HSE run on Hf₂MgN (space group Cmcm) finished: V/N = 16.8 Å^3/atom
r²SCAN+D3(BJ) run on 1T-HfS₂ finished: V/N = 22.2 Å^3/atom